Calculated properties

| Compound | Functional | Theoretical minimum direct energy gap [eV] |
|---|---|---|
| elpasolite Cs$_2$LiLuCl$_6$ | HSE06 | 6.75 |